DFT results

GLLB-SC gives a sheet of InTe a theoretical bandgap of 2.35 eV. GW (G0W0@PBE) predicts that HfTi3O8 [C2/m] (+3.6% shear strain between [001] and [010]) has a theoretical bandgap of 3.33 eV.